Calculated properties

formula	space group	case	method	remark	result
Mg substituting for Al at the Σ5 (310)[001] symmetric tilt grain boundary in CsCl-type RuAl	-	1.18 solute atoms per nm²	PBEsol + Landauer transport	the same calculation in r2SCAN missed its lab check on pure metals' clean boundaries; may not be converged	excess specific resistance relative to the clean boundary 0.030 fΩ m²; specific resistance 2.28 fΩ m²; mean reflection coefficient for electrons 74.9 %; ballistic Landauer conductance per unit area 0.3289 ×10¹⁵ S/m²
antiperovskite Ni3CdN	-	at the r2SCAN equilibrium geometry	r²SCAN+SOC	-	average carrier speed at the Fermi level 3.43 ×10⁵ m/s
the gas-phase reaction Fe(iPr-amd)2 → Fe(iPr-amd) + iPr-amd	-	iPr-amd: N,N'-diisopropylacetamidinato	a collision-limit estimate on ωB97M(2)//PBE0-D3(BJ)	not checked against measurements; a ground state's spin is unsure	common logarithm of an upper bound on the high-pressure-limit rate constant in s⁻¹ at 200 °C -25.6; common logarithm of an upper bound on the high-pressure-limit rate constant in s⁻¹ at 300 °C -17.4; common logarithm of an upper bound on the high-pressure-limit rate constant in s⁻¹ at 400 °C -11.6
isolated neutral Ag–Pb atom pair	-	lowest unrestricted SCF solution located	scalar-relativistic PBE0	unlike r2SCAN's	2M_S at R = 0.6 Å 3
Zr-Au compound ZrAu3	No. 59	r2SCAN-relaxed structure, a < c < b	r²SCAN+SOC + Boltzmann transport with a constant mean free path	the same calculation in r2SCAN missed its lab check; the mean Hall coefficient's sign depends on the scattering that is assumed; so anisotropic that a polycrystal's value can lie far from the mean	ordinary Hall coefficient R0 at 295 K in a weak field parallel to a (negative for electron-like carriers) -0.478 ×10⁻¹⁰ m³/C; ordinary RH (B ∥ b, B → 0, 295 K) 0.664 ×10⁻¹⁰ m³/C; ordinary Hall coefficient R0 in the low-field limit (T = 295 K, H ∥ c, negative for electrons) 0.496 ×10⁻¹⁰ m³/C; ordinary ⟨RH⟩ (295 K, B → 0, orientation average) 0.227 ×10⁻¹⁰ m³/C
zinc indium gallium oxide (ZnInGaO4)	No. 160	point defect Mg_{i}, modeled as ordered, charge state q = +2	r2SCAN	-	shortest Mg–O distance around Mg (×3) 2.06 Å; force constant k of the Mg–O stretch (3 nearest O atoms) 2.7 eV/Å²; 4th to 6th shortest Mg–O interatomic distance 2.22 Å; radial spring constant between magnesium and the 4th to 6th closest oxygen atoms -0.2 eV/Å²; shortest Mg–Zn distance around Mg (×3) 2.44 Å; force constant k of the Mg–Zn stretch (3 nearest Zn atoms) 5.5 eV/Å²
the reaction HCOOH* → HCO* + OH* on Mo(110) precovered with 1.7 PhEt per nm²	-	1.75 nm² cell, PhEt: ethylbenzene	RPBE//rev-vdW-DF2	the search may have missed a lower arrangement of the layer; the clean surface's cell may differ in width	ΔETS relative to the clean surface (gas-phase reference for both) 0.36 eV
reaction IrCp(CO)2(g) + 10 HCOOH(g) → Ir(s) + 17 CO(g) + 15/2 H2(g) + 5 H2O(g)	-	-	ωB97M(2) with measured sublimation enthalpies	the same calculation in ωB97M-V missed its lab check	ΔHr at 298 K 9.94 eV